a shorted capacitor with a tetragonal BaTiO3 (001) ferroelectric layer (P4mm) on SrRuO3(001) with SrO termination and under Ir(001) (17 cation planes thick, ending in TiO2, cubic perovskite SrRuO3 and fcc Ir strained to fit the film, abrupt single-domain model, polarized away from the top interface, at the interface that the polarization points toward) was studied in r2SCAN+rVV10 (remark: not checked against measurements), where its areal density of contacts from the film's Ti to the electrode's Sr equals 25.4 per nm², its shortest length of contacts from the film's Ti to the electrode's Sr equals 3.41 Å, its mean length of contacts from the film's Ti to the electrode's Sr equals 3.41 Å, its areal density of contacts from the film's Ba to the electrode's Sr equals 6.4 per nm², its shortest length of contacts from the film's Ba to the electrode's Sr equals 3.99 Å and its mean length of contacts from the film's Ba to the electrode's Sr equals 3.99 Å.